When a magnesium substitutional on sodium in ilmenite-type NaBiO3 (1/6 substitution) is calculated with AM05 (remark: doubtful), the computed largest energy gap near the Fermi level is 0.818 eV. Experimentally, undoped NaBiO3 (R-3) has a band gap of 2.53 eV.

When the (100) surface of rutile WO2 (P42/mnm) (7.5 Å film) is calculated with PBE, the avg. NN distance rNN is 1.948 Å, the distance between the top and bottom atomic planes of the slab is 7.595 Å and the minimum distance between any two atoms is 1.897 Å.

When hexagonal TiO2 (titanium oxide) (P6222, #180) is calculated with PBEsol, the computed band gap is 3.43 eV. Experiment gives TiO2 (phase not stated) a band gap of 3.0 eV (bulk).

We ran PBEsol on Na4O12I3Br (R3) (remark: doubtful) and found that its ΔEf is -0.96 eV per atom.